Calculated properties

| compound | case | functional | remark | result |
|---|---|---|---|---|
| the gas-phase dissociative electron attachment e⁻ + Cr(C2H4)(CO)5 → Cr(CO)5⁻ + C2H4 | - | ωB97M-V//ωB97X-D3(BJ) | not checked against measurements | thermochemical threshold energy at 0 K -0.78 eV |
| the aqueous cleavage of the Zr-O bond of ZrF3-OZr(OH)3 (a cluster model of ZrO2) by H3PO4 | 3 further explicit waters, etchant at 1 mol/L, a second alternative to the lowest path found, a path on which the metal first binds the new group | PBE0-D3(BJ)/SMD//B3LYP-D4 | this method missed its lab check; the metal has fewer neighbors than in many solids, so may react far more easily than its film; the metal may hold too few waters; ωB97M-V's barriers on metals are below measured ones; forms with a further bridge, which can be much lower, were left out | Gibbs energy barrier at 25 °C (largest rise from the reactants or any minimum reached first) 38.6 kJ/mol |